Simulation summary

Q: What does harmonic transition-state theory on r²SCAN+rVV10//rev-vdW-DF2 give for HCl* → Cl* + H*, RhAl(110), Al/Rh-terminated, 8.9 O·nm⁻² pre-adsorbed (periodic surface cell of 1.01 square nanometres) (remark: the same calculation in rev-vdW-DF2 missed its lab check on clean surfaces' barriers; the surface itself rearranges; an adsorbed state may be short-lived; only a state on top of the layer, and a chemisorbed one may have been missed; the saddle has no imaginary mode on a rigid slab; may include a further rebuilding of the surface)?
A: The log10(k1/s⁻¹), forward step, T = 200 °C is 13.0, the log10(k1/s⁻¹), forward step, T = 300 °C is 12.9 and the log10(k1/s⁻¹), forward step, T = 400 °C is 12.8.

Task: estimate the harmonic transition-state theory on rev-vdW-DF2 result for the H₂O₂* → OOH* + H* step on the (111) facet of Ir precovered with 1.9 hfac per nm² (1.61 nm² cell, hfac: hexafluoroacetylacetonate) (remark: this method missed its lab check on clean surfaces' barriers; an adsorbed state may be short-lived; the barrier may be far too high, as the path may not begin at the reactant's lowest pose; only an estimate, as no saddle converged; may be too fast, as any rise to the separated fragments isn't counted; a reactant or product has no intact minimum; further bonds break past the saddle).
Answer: log10(k1/s⁻¹), forward step, T = 200 °C 7.6, log10(k1/s⁻¹), forward step, T = 300 °C 8.6 and log10(k1/s⁻¹), forward step, T = 400 °C 9.2

Task: estimate the harmonic transition-state theory on r²SCAN+rVV10//rev-vdW-DF2 result for the decomposition of surface-bound RuCl₂(CO)₃ to surface-bound RuCl(CO)₃ and Cl on Ru(0001) already carrying 3.9 Cl adatoms per nm² (periodic surface cell of 1.02 square nanometres) (remark: the same calculation in rev-vdW-DF2 missed its lab check on clean surfaces' barriers; the layer rearranges into a higher form than its reference, and a lower one may exist; may be too fast, as any rise to the separated fragments isn't counted).
Answer: log10(k1/s⁻¹), forward step, T = 200 °C 9.9, log10(k1/s⁻¹), forward step, T = 300 °C 10.2 and log10(k1/s⁻¹), forward step, T = 400 °C 10.5

Q: What does harmonic transition-state theory on optB88-vdW//rev-vdW-DF2 give for SiH₃N(CH₃)₂* → N(CH₃)₂* + SiH₃* on the (111) face of NiSi, Ni/Si-terminated, with 1.7 CH₂CHCH₂ nm⁻² preadsorbed (periodic surface cell of 1.16 square nanometres) (remark: the same calculation in rev-vdW-DF2 missed its lab check on clean surfaces' barriers; an adsorbed state may be short-lived; may be too fast, as any rise to the separated fragments isn't counted)?
A: The log10(k1/s⁻¹), forward step, T = 200 °C is 11.7, the log10(k1/s⁻¹), forward step, T = 300 °C is 11.9 and the log10(k1/s⁻¹), forward step, T = 400 °C is 12.1.

Task: estimate the harmonic transition-state theory on r²SCAN+rVV10//rev-vdW-DF2 result for the reaction Hf(N(CH3)2)(NH2)(Cp)* → Hf(HN(CH3)2)Cp(NH)* on Hf/N-terminated HfN(100) (remark: the same calculation in rev-vdW-DF2 missed its lab check on barriers).
Answer: log10(k1/s⁻¹), forward step, T = 200 °C -8.0, log10(k1/s⁻¹), forward step, T = 300 °C -4.3, log10(k1/s⁻¹), forward step, T = 400 °C -1.6 and log10(k_−1/s⁻¹), reverse step, T = 300 °C 8.4

Q: What does harmonic transition-state theory on r²SCAN+rVV10//rev-vdW-DF2 give for the reaction Ni(CH2CHCH2)(Cp)* → Ni(CH2CHCH2)* + (Cp)* on Si-terminated NiSi2(111) precovered with 2.6 N(CH3)2 per nm² (periodic surface cell of 1.15 square nanometres) (remark: the same calculation in rev-vdW-DF2 missed its lab check on clean surfaces' barriers; may be too fast, as any rise to the separated fragments isn't counted)?
A: The log10(k1/s⁻¹), forward step, T = 200 °C is 6.3, the log10(k1/s⁻¹), forward step, T = 300 °C is 7.5, the log10(k1/s⁻¹), forward step, T = 400 °C is 8.4 and the log10 of the reactive sticking coefficient at 300 °C, neglecting site blocking by the layer is 0.0.

Task: estimate the harmonic transition-state theory on RPBE//rev-vdW-DF2 result for HCOOH* dissociation into HCO* and OH* on Rh(211) with 9.4 preadsorbed CO per nm² (periodic surface cell of 1.07 square nanometres) (remark: the reactant is unbound in this method, so this means little).
Answer: log10(k1/s⁻¹), forward step, T = 200 °C -13.5, log10(k1/s⁻¹), forward step, T = 300 °C -8.9 and log10(k1/s⁻¹), forward step, T = 400 °C -5.8

Task: estimate the harmonic transition-state theory on r²SCAN+rVV10//rev-vdW-DF2 result for the reaction Al(MeCp)I* → AlI* + (MeCp)* on Al-terminated D023-ZrAl3(110) (remark: the same calculation in rev-vdW-DF2 missed its lab check on barriers).
Answer: log10(k1/s⁻¹), forward step, T = 200 °C 7.5, log10(k1/s⁻¹), forward step, T = 300 °C 8.3, log10(k1/s⁻¹), forward step, T = 400 °C 8.9 and 300 °C reverse rate constant per site at unit coverages, log10(k/s⁻¹) 9.7

Q: What does harmonic transition-state theory on RPBE//rev-vdW-DF2 give for the elementary step SiHCl₃* → SiHCl₂* + Cl* on the Co/Si-terminated CoSi(100) surface precovered by 1.3 iPr-amd nm⁻² (1.56 nm² cell, iPr-amd: N,N'-diisopropylacetamidinate) (remark: the saddle is mainly another motion than the bond's breaking; the reactant is unbound in this method, so this means little)?
A: The log10(k1/s⁻¹), forward step, T = 200 °C is 10.2, the log10(k1/s⁻¹), forward step, T = 300 °C is 10.6 and the log10(k1/s⁻¹), forward step, T = 400 °C is 10.9.

Task: estimate the harmonic transition-state theory on rev-vdW-DF2 result for the reaction MeCpH* → (MeCp)* + H* on Si-terminated HfSi(210) (axes b < c < a) (MeCpH: 1-methylcyclopentadiene) (remark: this method missed its lab check on barriers; the saddle is mainly another motion than the bond's breaking).
Answer: log10(k1/s⁻¹), forward step, T = 200 °C 7.4, log10(k1/s⁻¹), forward step, T = 300 °C 8.5, log10(k1/s⁻¹), forward step, T = 400 °C 9.2, 300 °C reverse rate constant per site at unit coverages, log10(k/s⁻¹) 2.0 and common logarithm of the reaction probability per molecule striking the surface from the gas at 300 °C -0.1

Q: What does harmonic transition-state theory on optB88-vdW//rev-vdW-DF2 give for the elementary step MoO₂I₂* → MoO₂I* + I* on Al-covered Mo(321) with 5.4 preadsorbed Al atoms per nm² (periodic surface cell of 1.11 square nanometres) (remark: the same calculation in rev-vdW-DF2 missed its lab check on clean surfaces' barriers; it may split as it lands; may be too fast, as any rise to the separated fragments isn't counted)?
A: The log10(k1/s⁻¹), forward step, T = 200 °C is 9.7, the log10(k1/s⁻¹), forward step, T = 300 °C is 10.3 and the log10(k1/s⁻¹), forward step, T = 400 °C is 10.6.

Task: estimate the harmonic transition-state theory on RPBE//rev-vdW-DF2 result for the WCl₅–Cl bond-breaking step WCl₆* → WCl₅* + Cl* on Si-terminated t-WSi₂(112) with 3.2 N(CH₃)₂ nm⁻² preadsorbed (periodic surface cell of 1.24 square nanometres) (remark: it may split as it lands; may be too fast, as any rise to the separated fragments isn't counted).
Answer: log10(k1/s⁻¹), forward step, T = 200 °C 12.9, log10(k1/s⁻¹), forward step, T = 300 °C 12.8 and log10(k1/s⁻¹), forward step, T = 400 °C 12.7

Q: What does harmonic transition-state theory on r²SCAN+rVV10//rev-vdW-DF2 give for the surface reaction Al(CH₃)₂Cl(ads) → Al(CH₃)₂(ads) + Cl(ads) on Al/Ni-terminated NiAl(110) initially covered with CO at 8.5 per nm² (periodic surface cell of 0.94 square nanometres) (remark: the same calculation in rev-vdW-DF2 missed its lab check on clean surfaces' barriers; the saddle has no imaginary mode on a rigid slab; may be too fast, as any rise to the separated fragments isn't counted)?
A: The log10(k1/s⁻¹), forward step, T = 200 °C is 8.4, the log10(k1/s⁻¹), forward step, T = 300 °C is 9.2 and the log10(k1/s⁻¹), forward step, T = 400 °C is 9.8.

Q: What does harmonic transition-state theory on optB88-vdW//rev-vdW-DF2 give for the reaction Ti(N(CH3)2)2Cl2* + Si* → Ti(N(CH3)2)2Cl* + SiCl* on Si-terminated C49-TiSi2(021) (axes a < c < b) (remark: the same calculation in rev-vdW-DF2 missed its lab check on barriers)?
A: The log10 k_fwd (s⁻¹ per site, unit coverages) at 200 °C is 5.8, the log10 k_fwd (s⁻¹ per site, unit coverages) at 300 °C is 6.9, the log10 k_fwd (s⁻¹ per site, unit coverages) at 400 °C is 7.6 and the 300 °C reverse rate constant per site at unit coverages, log10(k/s⁻¹) is 5.7.

Task: estimate the harmonic transition-state theory on optB88-vdW//rev-vdW-DF2 result for the reaction NiO(tmeda)* → NiO* + tmeda* on Ni(111) (tmeda: tetramethylethylenediamine) (remark: the same calculation in rev-vdW-DF2 missed its lab check on barriers; the saddle has no imaginary mode on a rigid slab; DFT didn't follow the whole path).
Answer: log10(k1/s⁻¹), forward step, T = 200 °C -2.5, log10(k1/s⁻¹), forward step, T = 300 °C 0.3, log10(k1/s⁻¹), forward step, T = 400 °C 2.3 and 300 °C reverse rate constant per site at unit coverages, log10(k/s⁻¹) 10.1

Task: estimate the harmonic transition-state theory on r²SCAN+rVV10//rev-vdW-DF2 result for Si₃H₈_ads + I_ads → SiH₃SiH₂SiH₂_ads + HI_ads on the Si-terminated tetragonal MoSi₂(112) surface pre-covered by 5.6 iodine atoms per square nanometre (periodic surface cell of 1.24 square nanometres) (remark: the same calculation in rev-vdW-DF2 missed its lab check on clean surfaces' barriers; the surface itself rearranges; the layer rearranges into a higher form than its reference, and a lower one may exist; the barrier may be far too high, as the path may not begin at the reactant's lowest pose; the search may have missed a lower arrangement of the layer).
Answer: log10 k_fwd (s⁻¹ per site, unit coverages) at 200 °C -2.5, log10 k_fwd (s⁻¹ per site, unit coverages) at 300 °C 0.1, log10 k_fwd (s⁻¹ per site, unit coverages) at 400 °C 1.9 and 300 °C reverse rate constant per site at unit coverages, log10(k/s⁻¹) 4.5

Task: estimate the harmonic transition-state theory on r²SCAN+rVV10//rev-vdW-DF2 result for the reaction cyclo[CH2CH2CHCHCHCHCHCH]* → cyclo[CH2CHCHCHCHCHCHCH]* + H* on Al/Cu-terminated η2-CuAl(001) (axes b < c < a) (remark: the same calculation in rev-vdW-DF2 missed its lab check on barriers).
Answer: log10(k1/s⁻¹), forward step, T = 200 °C 1.2, log10(k1/s⁻¹), forward step, T = 300 °C 3.3, log10(k1/s⁻¹), forward step, T = 400 °C 4.8, 300 °C reverse rate constant per site at unit coverages, log10(k/s⁻¹) 6.3 and common logarithm of the reaction probability per molecule striking the surface from the gas at 300 °C 0.0

Q: What does harmonic transition-state theory on r²SCAN+rVV10//rev-vdW-DF2 give for SiBrI₂_ad → SiI₂_ad + Br_ad on the (010) facet of ScSi terminated by both Sc and Si (axis lengths c < a < b) (remark: the same calculation in rev-vdW-DF2 missed its lab check on barriers; the saddle is mainly another motion than the bond's breaking; a reactant or product has no intact minimum; further bonds break past the saddle)?
A: The log10(k1/s⁻¹), forward step, T = 200 °C is 12.2, the log10(k1/s⁻¹), forward step, T = 300 °C is 12.2 and the log10(k1/s⁻¹), forward step, T = 400 °C is 12.2.

Task: estimate the harmonic transition-state theory on optB88-vdW//rev-vdW-DF2 result for the reaction SiH₃Cl* → SiH₂Cl* + H* on Ni-terminated δ-Ni₂Si(100) (axes b < a < c) precovered with 2.9 PF₃ per nm² (periodic surface cell of 1.05 square nanometres) (remark: the same calculation in rev-vdW-DF2 missed its lab check on clean surfaces' barriers; an adsorbed state may be short-lived; it may split as it lands).
Answer: log10(k1/s⁻¹), forward step, T = 200 °C 13.0, log10(k1/s⁻¹), forward step, T = 300 °C 13.0 and log10(k1/s⁻¹), forward step, T = 400 °C 13.0

Q: What does harmonic transition-state theory on r²SCAN+rVV10//rev-vdW-DF2 give for the reaction hfac* → CF3CCHC(CF3)O* + O* on Al/Cu-terminated θ-CuAl2(101) (hfac: hexafluoroacetylacetonate) (remark: the same calculation in rev-vdW-DF2 missed its lab check on barriers; the surface itself rearranges; further bonds break past the saddle)?
A: The log10(k1/s⁻¹), forward step, T = 200 °C is 8.0, the log10(k1/s⁻¹), forward step, T = 300 °C is 8.9 and the log10(k1/s⁻¹), forward step, T = 400 °C is 9.5.

Task: estimate the harmonic transition-state theory on RPBE//rev-vdW-DF2 result for the reaction AlH(N(CH3)2)2* → Al(N(CH3)2)2* + H* on Al/Ru-terminated RuAl(110).
Answer: log10(k1/s⁻¹), forward step, T = 200 °C 10.6, log10(k1/s⁻¹), forward step, T = 300 °C 11.1, log10(k1/s⁻¹), forward step, T = 400 °C 11.5 and common logarithm of the reaction probability per molecule striking the surface from the gas at 300 °C 0.0

Task: estimate the harmonic transition-state theory on RPBE//rev-vdW-DF2 result for the loss of one I atom from adsorbed SiClI to the Co/Si-terminated CoSi₂(110) surface, leaving SiCl* and I*.
Answer: log10(k1/s⁻¹), forward step, T = 200 °C 10.4, log10(k1/s⁻¹), forward step, T = 300 °C 10.8, log10(k1/s⁻¹), forward step, T = 400 °C 11.0 and 300 °C reverse rate constant per site at unit coverages, log10(k/s⁻¹) 5.1

Task: estimate the harmonic transition-state theory on r²SCAN+rVV10//rev-vdW-DF2 result for Cl atom transfer from adsorbed Al(CH₃)₂Cl to the Al-terminated Ni₂Al₃(101̄1) surface, leaving Al(CH₃)₂* (remark: the same calculation in rev-vdW-DF2 missed its lab check on barriers).
Answer: log10(k1/s⁻¹), forward step, T = 200 °C 10.1, log10(k1/s⁻¹), forward step, T = 300 °C 10.5, log10(k1/s⁻¹), forward step, T = 400 °C 10.9, 300 °C reverse rate constant per site at unit coverages, log10(k/s⁻¹) 8.7 and common logarithm of the reaction probability per molecule striking the surface from the gas at 300 °C 0.0